a Si dangling bond (backed by two Si and one O) near the interface of SiO2 on Si(001), 1.2 Å into the Si from interface 1, total charge 0, reaction: Si-Cl + H2O → Si-OH + HCl / r2SCAN+rVV10 + transition-state theory with a kT/h prefactor (remark: one path at one site in one model; an end point may not be fully relaxed; not checked against measurements) / base-10 logarithm of the zero-point-corrected forward rate in s⁻¹ at 125 °C: -0.9 / base-10 logarithm of the zero-point-corrected forward rate in s⁻¹ at 400 °C: 5.0
a Si dangling bond (backed by one Ge, one O and one Si) near the interface of HfO2/SiO2 on Si0.5Ge0.5(001) strained to Si, 0.7 Å into the Si0.5Ge0.5 from interface 1, the upper (001) face of Si0.5Ge0.5 against SiO2, total charge 0, reaction: Si• + NH3 → Si-NH2 + H / LC-ωPBE + transition-state theory with a kT/h prefactor (remark: one path at one site in one model; the molecule starts bonded to another atom; the released atom ends up bonded, not free; more than one step, with one saddle converged; not checked against measurements) / base-10 logarithm of the zero-point-corrected forward rate in s⁻¹ at 125 °C: -22.3 / base-10 logarithm of the zero-point-corrected forward rate in s⁻¹ at 400 °C: -7.7